Computed values

ZrWC2 in No. 187, under biaxial strain of -1% in the (0001) plane
functional: DFT-PBEsol
theoretical Eg: 0.00 eV

rock-salt LaN, -2.4% strain applied along the [001] axis
functional: DFT (LDA)
theoretical Eg: 0.00 eV

Mg2Zn3O5 in No. 160, under biaxial strain of -2.25% in the (11-20) plane
functional: MS2
theoretical Eg: 1.26 eV
observed: Zn0.6Mg0.4O (alloy, wurtzite, P63mc): optical gap = 4.35 eV (film, 298 K, approximate, excitonic absorption edge, barrier layers, optical transmittance)

In2AlN3 in P3m1
functional: HSE06@PBE
theoretical Eg: 1.32 eV

TiTaNbRu3 in No. 25, pressurized to 8 GPa
functional: DFT-PBEsol
theoretical Eg: 0.00 eV

InGaSSe, two-dimensional (2D) nanosheet
functional: HSE06@PBE
theoretical Eg: 2.12 eV

Pb3HfTi2O9 in P-3m1
functional: mBJ
theoretical Eg: 2.86 eV

CdS in No. 194, +2% strain applied along the [11-20] axis
functional: HSE06@PBE
theoretical Eg: 1.58 eV
observed: unstrained CdS (P63mc): band gap = 2.45 eV (298 K)